DFT results

Formula & System & Functional & Remark & Atoms-in-molecules (AIM) charge on N in the ground state [e] & Bader atomic charge q(N) in the core-hole final state, hole charge counted [e] \\
\hline
a-Si3N4 with 4.3 NH2/nm² and 4.3 NH/nm² & surface N atom (bonded to 2 H and Si, and to C of the adsorbate; 1.1 Å below the adsorbate-free surface's top heavy atom) beside reacted benzaldehyde (inserted into a surface Si-N bond), adsorbed at a surface density of 0.86 × 10¹⁴ per cm² & r²SCAN on r²SCAN+rVV10 geometries & one small patch, and a learned potential made the glass; the surface is metastable, as it has a lower form; other products may be lower & -1.27 & -1.26 \\